Computed values

According to SevenNet-l3i5 (machine-learned potential), NaLiNb2O6 (space group R3) has an energy of mixing ΔE_mix (reference states: LiNbO3 and NaNbO3, both in space group R-3) of 7.515 meV per atom.